Calculated properties

## InSc2N3 (space group No. 123), V_In⁰ center, supercell size: 48 atoms
hybrid DFT (HSE06) results
remark: doubtful
net spin magnetization integrated over the cell: 0.500 Bohr magnetons
maximum spin magnetic moment on a single atom: 0.223 Bohr magnetons

## AuKRbSb (space group No. 38), Si_Sb center (10-fold site), 1 out of 8
DFT (PBEsol) results
net spin magnetization integrated over the cell: 1 Bohr magnetons
maximum spin magnetic moment on a single atom: 0.167 Bohr magnetons

## ordered HfSnS2.5Se1.5 (space group No. 156), Al_Sn center (next to 3 S and 3 Se), 1 out of 6
optB88-vdW results
remark: doubtful
net spin magnetization integrated over the cell: 0.159 Bohr magnetons
maximum spin magnetic moment on a single atom: 0.029 Bohr magnetons

## ordered In0.6Ga0.4N (space group No. 44), V_In⁰ center (site 1 of 2), supercell size: 30 atoms
DFT (PBEsol) results
net spin magnetization integrated over the cell: 3 Bohr magnetons
maximum spin magnetic moment on a single atom: 0.586 Bohr magnetons

## zircon-type VGdO4, Pb_V center, 1 out of 6
DFT (r2SCAN) results
net spin magnetization integrated over the cell: 41 Bohr magnetons
maximum spin magnetic moment on a single atom: 6.939 Bohr magnetons

## TaW2VS8 (space group No. 156), v_S⁰ center (site 2 of 8), supercell size: 36 atoms
DFT (LDA) results
remark: doubtful
net spin magnetization integrated over the cell: 0.007 Bohr magnetons

## M'-type TaYO4, N_O center (3-fold site), N doping level: 6.25%
DFT (PBEsol) results
net spin magnetization integrated over the cell: 0.999 Bohr magnetons
maximum spin magnetic moment on a single atom: 0.474 Bohr magnetons

## K2TaNbO6 (space group Cm), Zr substituting for Nb, 1 in 4
DFT (r2SCAN) results
remark: doubtful: the moment doesn't fit the electron count, so bands are partly filled on this k-mesh
net spin magnetization integrated over the cell: 0.762 Bohr magnetons
maximum spin magnetic moment on a single atom: 0.051 Bohr magnetons

## alpha-As2Te3 (space group No. 12), W_As center (6-fold site), 1 out of 12
r2SCAN+rVV10 results
net spin magnetization integrated over the cell: 3 Bohr magnetons
maximum spin magnetic moment on a single atom: 1.899 Bohr magnetons

## 2H β-CuCNS, Ge_S center, 1 out of 8
DFT (r2SCAN) results
remark: doubtful
net spin magnetization integrated over the cell: 0.499 Bohr magnetons
maximum spin magnetic moment on a single atom: 0.054 Bohr magnetons

## SrO2 (space group No. 63), Lu_Sr center, 1 out of 12
DFT (r2SCAN) results
net spin magnetization integrated over the cell: 1 Bohr magnetons
maximum spin magnetic moment on a single atom: 0.488 Bohr magnetons

## Ta2AlLaO8 (space group No. 8), V_Al⁰ center, supercell size: 48 atoms
DFT (r2SCAN) results
net spin magnetization integrated over the cell: 1 Bohr magnetons
maximum spin magnetic moment on a single atom: 0.754 Bohr magnetons